rev-vdW-DF2 gives SiHCl3 adsorbate on the Si-terminated (011) surface of IrSi (axis setting b < a < c) precovered with 19.1 Ir atoms per nm² (1.57 nm² cell) (remark: the surface itself rearranges; it may split as it lands) a closest Cl(ads)–Ir(surf) contact of 2.52 Å, a longest Cl–Si bond in the adsorbed species of 2.10 Å and an intra-adsorbate Si–H bond length of 1.48 Å.